Crystal; Space group; Case; Functional; Remark; Result
ZnHgCdS3 (1 0 0); P2_1; 18.1 Å film; GGA-PBEsol; -; EA 4.63 eV
kesterite ZnCu2GeTe4; -; point defect Cd(Cu) (site 2 of 2), 10% Cd; r²SCAN; -; "reflectance R at λ = 589 nm 29.21 %; real refractive index (589 nm) 3.170; extinction coefficient κ (λ = 589 nm) 0.724; real refractive index (193 nm) 1.613; extinction coefficient κ (λ = 193 nm) 2.205"
Al3Ir; Pnma; point defect In(Al) (site 1 of 2), 1 in 24; r²SCAN; -; density of electronic states g(E) within roughly 0.4 eV on either side of the Fermi level 0.223 states/eV per atom
LaGd2Al3F18; Immm; -; HISS; doubtful: it includes the strain energy of another functional's geometry; formation energy referenced to the Fm-3m phases of LaAlF6 and GdAlF6 2.958 meV per atom
Pt2CoIrLa6; R3; point defect Ca(La) (site 2 of 2), 1 in 24; r2SCAN+SOC; -; density of electronic states g(E) within roughly 0.4 eV on either side of the Fermi level 0.741 states/eV per atom
Pt2FeW (1 1 0); P4/mmm; 7.7 Å film; MS-PBEl; -; "density of electronic states g(E) within roughly 0.2 eV on either side of the Fermi level 0.705 states/eV per atom; spin polarisation near the Fermi level -18.18 %; largest single-site spin moment (m_max) 3.248 Bohr magnetons"
MgSc5Cu6; Immm; -; r2SCAN+rVV10; -; density of electronic states g(E) within roughly 0.4 eV on either side of the Fermi level 0.636 states/eV per atom
Cu6Y6TeSe2; P-62m; -; r²SCAN; -; computed electronic band gap 0.00 eV
AlIn3As4; I-42m; -; HSE; -; "computed widest DOS gap near the Fermi level EF 1.050 eV; computed HOMO-LUMO gap 1.050 eV"
Ti2MnTe6; -; sheet; HLE17; doubtful; electron work function 5.89 eV
Hg8SeTe7; P-42m; Bi substituting for Te (site 2 of 4), 1 in 14; r2SCAN+SOC; doubtful: it includes the strain energy of another functional's geometry; ΔE_sub 1.03 eV
Zr2HfSc; Pnma; -; HSE; -; density of electronic states g(E) within roughly 0.4 eV on either side of the Fermi level 0.651 states/eV per atom
Zr3YN4; Pm-3m; point defect Hf(Zr), 1 in 12; r²SCAN; -; ΔE_sub 0.10 eV
Pd5Se (1 0 0); C2/m; 15.4 Å film; HSE; -; density of electronic states g(E) within roughly 0.2 eV on either side of the Fermi level 0.557 states/eV per atom
La5P4S; C2/m; -; DFT-LDA; -; density of electronic states g(E) within roughly 0.4 eV on either side of the Fermi level 0.218 states/eV per atom
GaIr4La2Si3; C222; point defect Gd(La), 1 in 6; GGA-PBEsol; -; ΔE_sub -0.14 eV
Al4Au2YSi; P4/nmm; point defect In(Au) (5-fold site), 1 in 8; r2SCAN-L; doubtful: it includes the strain energy of another functional's geometry; ΔE_sub 2.37 eV
NiHfY; P4/nmm; -; MACE-MPA-0 (machine-learned potential); -; bulk modulus 79 GPa
Zn3Tb (0 0 1); Pnma; 4.9 Å film; HSE; -; net magnetic moment μ 1.76 μ_B/atom
Al2CuNi3Hf2 (11-20); P3m1; 6.1 Å film; GGA-PBEsol; -; computed electronic band gap 0.00 eV
scheelite-type UGeO4 (0 0 1); -; 5.5 Å film; r²SCAN; doubtful: the cell isn't fully relaxed; ionisation energy 4.80 eV
SrCrF6; R-3m; (11-20) surface, 3.6 Å film; vdW-DF2; -; largest single-site spin moment (m_max) 1.829 Bohr magnetons
Pd5CuSn2; Pbam; neutral Pd vacancy (site 3 of 3), 32-atom cell; HSE03; -; density of electronic states g(E) within roughly 0.4 eV on either side of the Fermi level 0.319 states/eV per atom
SnCu4Sr2Ge3; P-4m2; point defect V(Sn)^0, 40-atom cell, from the pure elements; PET-OMat-S (machine-learned potential); -; E_f 1.26 eV